Calculated properties

Compound  Space group  Case  Functional  Remark  Result
orthorhombic Fe₂Ru₅Si  Pbam, #55  -  GGA-PBEsol  not the ground state  net spin moment 0.4 μ_B/atom
Re3Pd5  P2/m  on the lattice of Mn3Pd5  PBEsol+DMFT  -  largest persistent d-electron local moment in the paramagnet 0.037 μ_B; maximum instantaneous local moment of a d shell 0.807 μ_B; quasi-particle mass in units of the bare band mass 1.023